Simulation summary

With PBEsol on HSE06 geometries, we obtain for Ti on Al's site next to Y on Al's site in wurtzite AlN (P63mc) (charge -1, spin 1, about Cs symmetry, nucleus: Al with 4 N at 1.83 to 1.91 Å, 3.17 Å from the atom with the most spin, mean of 2 alike) (remark: the isotropic part lacks core polarization) an isotropic ²⁷Al hyperfine coupling a of 5.74 MHz and an axial ²⁷Al hyperfine coupling b (A∥ = a + 2b) of 0.53 MHz.